DFT results

[r2SCAN+rVV10 on rescaled r2SCAN geometries] Ti (space group #194), interstitial C (C(i)) diffusion (remark: the same calculation in r2SCAN missed its lab check on diffusivities): activation energy for migration in the (001) plane neglecting zero-point energy = 1.99 eV, Em in the (001) plane (incl. r2SCAN ZPE) = 1.95 eV
[RPBE//rev-vdW-DF2] reaction RhCp(CO)2* + O* → RhCp(CO)* + CO2* on Rh(111) (remark: a lower path, on which other bonds change too, may exist): activation energy Ea (reference: reactants adsorbed separately) = 1.45 eV
[RPBE ΔSCF on r2SCAN+rVV10 geometries] CoSi2(111) (bare, Si-Co-Si termination), surface Si atom (bonded to 3 Co and 3 Si, and to C of the adsorbate; level with the adsorbate-free surface's top heavy atom) beside reacted GaEt3 (split into C4H10Ga (on Co and Si) and C2H5 (on Si)), 0.91 nm⁻² coverage (remark: its lab check passed, but had no case like this; other products may be lower): Fermi-referenced Si 2p3/2 XPS binding energy calibrated to a single measured peak = 99.02 eV, silicon 2p3/2 core-electron binding energy shift (ΔCEBE) from the same level in the substrate = -0.48 eV
[r2SCAN-D4//ωB97X-D3(BJ)] gas-phase electron-impact dissociative ionization e + FeO2 → FeO⁺ + O + 2e (remark: not checked against measurements; a ground state's spin is unsure): thermochemical threshold Eth(0 K) = 13.30 eV